First-principles data

Q: What does r2SCAN give for CaAgAu2Ga (I-4m2, No. 119)?
A: The density of states at the Fermi energy is 0.34 per eV per atom.

Task: estimate the r2SCAN result for Hf2TiNi2Pd2As4 (Pm).
Answer: density of states at the Fermi energy 0.12 per eV per atom

Task: estimate the r2SCAN result for Y3Ni2Ga7 (Cmmm, No. 65).
Answer: density of states at the Fermi energy 0.44 per eV per atom

Task: estimate the r2SCAN result for Ca2ZnAl (Amm2, No. 38).
Answer: density of states at the Fermi energy 0.58 per eV per atom

Task: estimate the r2SCAN result for ScAg8Zn4 (I4/mmm, No. 139).
Answer: density of states at the Fermi energy 0.40 per eV per atom

Task: estimate the r2SCAN result for YFe3Al9 (C2/m, No. 12).
Answer: density of states at the Fermi energy 0.33 per eV per atom

Q: What does r2SCAN give for Sc5RuCu4 (P4/mmm, No. 123)?
A: The density of states at the Fermi energy is 0.65 per eV per atom.

Task: estimate the r2SCAN result for Ni9Ga2S2 (I-4m2, No. 119).
Answer: density of states at the Fermi energy 0.61 per eV per atom

Q: What does r2SCAN+rVV10 give for MnSn2SbS5 (Cmc2_1, No. 36)?
A: The density of states at the Fermi energy is 0.13 per eV per atom.

Task: estimate the r2SCAN result for La7Sn3 (C2/m, No. 12).
Answer: density of states at the Fermi energy 1.05 per eV per atom

Task: estimate the r2SCAN result for Au6ZnAl2 (Fmmm, No. 69).
Answer: density of states at the Fermi energy 0.24 per eV per atom

Q: What does r2SCAN give for Sc4SnN2S (P-6m2, No. 187)?
A: The density of states at the Fermi energy is 0.34 per eV per atom.

Q: What does r2SCAN give for CaRuSb (P4/nmm, No. 129)?
A: The density of states at the Fermi energy is 0.64 per eV per atom.

Task: estimate the r2SCAN result for LiSr2Pt2Al (Ibam, No. 72).
Answer: density of states at the Fermi energy 0.32 per eV per atom

Q: What does r2SCAN+rVV10 give for Ba7Bi3O2 (I4/mmm, No. 139)?
A: The density of states at the Fermi energy is 0.38 per eV per atom.

Q: What does r2SCAN give for Sc6InS4 (Cmcm, No. 63)?
A: The density of states at the Fermi energy is 0.53 per eV per atom.